Simulation summary

* TiPtSe₂Te₂, two-dimensional crystal, uniaxial strain of +1% parallel to the shortest primitive vector: PBEsol (remark: doubtful) work function φ 4.3 eV
* V₂Cl₃Br₃, two-dimensional crystal: PBE (remark: doubtful) work function φ 5.8 eV
* HfSnS₂Se₂, two-dimensional crystal, uniaxial strain of +3% in the sheet plane, transverse to the shortest primitive vector: PBE+SOC (remark: doubtful) work function φ 5.8 eV
* TaTe₂ (tantalum ditelluride), two-dimensional crystal: r2SCAN work function φ 4.5 eV
* NbSnS₄ (niobium tin sulfide), two-dimensional crystal: PBE (remark: doubtful) work function φ 5.5 eV
* PdNb₂S₆ (palladium niobium sulfide), two-dimensional crystal, strained -2% along both in-plane axes: PBEsol work function φ 5.7 eV
* HfZrSn₂Te₈ (hafnium zirconium tin telluride), two-dimensional crystal, strained -1.5% along both in-plane axes: r2SCAN (remark: doubtful) work function φ 5.1 eV
* ZrSnSe₂Te₂, two-dimensional crystal: PBEsol (remark: doubtful) work function φ 5.4 eV